When a sheet of CrNbS4 is calculated with GGA-PBEsol, the workfunction is 5.98 eV.
We ran WC on a sheet of HfSnSe4 and found that its workfunction is 5.81 eV.
When a sheet of MoSSe is calculated with r²SCAN (remark: doubtful), the workfunction is 5.22 eV.
When a sheet of WHfTe4 (biaxial in-plane strain ε = +0.5%) is calculated with GGA-PBEsol, the workfunction is 5.08 eV.
We ran GGA-PBEsol on a sheet of SnSeTe (remark: doubtful) and found that its workfunction is 5.28 eV.
When a sheet of ZrSnSe4 is calculated with GGA-PBEsol, the workfunction is 5.88 eV.
When a sheet of TiTe2 is calculated with MS2 (remark: doubtful), the workfunction is 4.91 eV.
We ran GGA-PBE on a sheet of NiBi2Te4 and found that its workfunction is 4.29 eV.
When a sheet of TaTe2 is calculated with r²SCAN, the workfunction is 4.46 eV.
When a sheet of YCl (biaxial in-plane strain ε = +2.4%) is calculated with GGA-PBE, the workfunction is 4.68 eV.
When a sheet of WZrS4 is calculated with MS2, the workfunction is 6.21 eV.
When a sheet of TiVP2S6 (biaxial in-plane strain ε = +0.8%) is calculated with GGA-PBE (remark: doubtful), the workfunction is 4.22 eV.
When a sheet of WTe2 (biaxial in-plane strain ε = -1%) is calculated with GGA-PBEsol, the workfunction is 4.35 eV.
We ran GGA-PBE on a sheet of ScNbSe2Te2 and found that its workfunction is 5.06 eV.
We ran LDA on a sheet of GeTe and found that its workfunction is 4.74 eV.
We ran GGA-PBEsol on a sheet of CuFeCl4 (biaxial in-plane strain ε = -0.5%) and found that its workfunction is 6.09 eV.
We ran GGA-PBE on a sheet of VSe2 (biaxial in-plane strain ε = +1%) (remark: not the ground state) and found that its workfunction is 5.02 eV.
When a sheet of CuO (fixed SnO cell) is calculated with GGA-PBE, the workfunction is 4.84 eV.
We ran GGA-PBEsol on a sheet of SnCrTe3 (fixed GeCrTe3 cell) and found that its workfunction is 4.64 eV.
When a sheet of TaTeSe is calculated with r2SCAN+rVV10, the workfunction is 5.21 eV.
When a sheet of NbSe2 is calculated with GGA-PBE, the workfunction is 4.91 eV.
We ran GGA-PBEsol on a sheet of Nb4Te3SSe4 (+0.8% uniaxial strain along a shortest lattice vector) (remark: doubtful) and found that its workfunction is 4.92 eV.
When a sheet of HgSiCSe (biaxial in-plane strain ε = +1.5%) is calculated with GGA-PBE (remark: doubtful), the workfunction is 4.16 eV.
When a sheet of Hg2PBr is calculated with LAK (remark: doubtful), the workfunction is 4.06 eV.
We ran WC on a sheet of ZrSnSe2Te2 (remark: doubtful) and found that its workfunction is 5.10 eV.
We ran GGA-PBE on a sheet of Cd3GeSSe2Te (remark: doubtful) and found that its workfunction is 4.45 eV.
We ran GGA-PBEsol on a sheet of TiTaS2Te2 (biaxial in-plane strain ε = +1%) and found that its workfunction is 4.74 eV.
We ran LDA on a sheet of GeSSe (remark: doubtful) and found that its workfunction is 5.90 eV.
When a sheet of LiNiI4 is calculated with AM05, the workfunction is 5.32 eV.
When a sheet of NbTe2 is calculated with r²SCAN, the workfunction is 5.13 eV.
When a sheet of MoReS4 (biaxial in-plane strain ε = +2.4%) is calculated with r²SCAN, the workfunction is 4.55 eV.
We ran r2SCAN+rVV10 on a sheet of CuI2 and found that its workfunction is 6.00 eV.